1. trigonal YGaInN3 (P3m1, #156), fixed YScInN3 cell: hybrid DFT (HSE06) computed minimum direct energy gap 2.159 eV
2. Ti8Si5Ge3 (Pm), +1% biaxial strain in the (001) plane: MACE-MPA-0 (machine-learned potential) elastic strain energy 0.723 meV atom⁻¹, mean in-plane normal stress in the tension-positive convention 0.762 GPa
3. tetragonal SrEuTi2O6 (I-42m, #121): hybrid DFT (HSE06) net magnetic moment μ 0.70 μB per atom
4. ferroelectric LiTaO3 (R3c): PBE0@PBE computed minimum direct energy gap 6.280 eV [observed: smallest direct gap 4.9 eV (298 K)]
5. CuMg (Pm-3m), +2.25% shear strain between [001] and [110]: AM05 DOS within ~0.2 eV of E_F 0.291 states/eV per atom, ⟨v_F⟩ 11.56 10⁵ m/s, elastic strain energy 1.488 meV atom⁻¹, τ 1.424 GPa
6. ZrGeSi2O8 (P2/m), +1% biaxial strain in the (100) plane: PET-OMat-S (machine-learned potential) elastic strain energy 2.419 meV atom⁻¹, mean in-plane normal stress in the tension-positive convention 3.936 GPa
7. B2 YIr (Pm-3m): rVV10 (remark: doubtful: the k-mesh, or the interpolation on it, may be too coarse) DOS within ~0.2 eV of E_F 0.268 states/eV per atom, ⟨v_F⟩ 2.285 10⁵ m/s
8. trigonal YAl2N3 (P-3m1, #164), fixed InAl2N3 cell: DFT (r2SCAN) computed energy band gap 0.59 eV
9. tetragonal Ba4MoCr3O12 (I4/mmm, #139): DFT (r2SCAN) highest spin magnetic moment among all atomic sites 2.710 Bohr magnetons
10. MnFe (Pm-3m): DFT (r2SCAN) net magnetic moment μ 1.51 μB per atom
11. SnGeSi2O8 (C2/m): mBJ computed minimum direct energy gap 4.161 eV
12. monoclinic Nb2WTiO8 (Pm, #6), biaxial ε_∥ = +0.8%, (001) plane: DFT (PBE) (remark: doubtful) elastic strain energy 1.125 meV atom⁻¹